Computed values

crystal & symmetry & functional & remark & result \\
\hline
Co-Pt-Ni compound Co2PtNi & No. 38 & GGA-PBEsol & doubtful: the average over energy may be far from the value at the Fermi level itself, and can even change the other way & electronic density of states near the Fermi level (within about 0.2 eV) 0.977 states/eV per atom; spin polarization ratio near the Fermi energy -67.57 % \\
In2AlAs3 & I4/mmm & r2SCAN-L & - & electronic density of states near the Fermi level (within about 0.2 eV) 0.509 states/eV per atom \\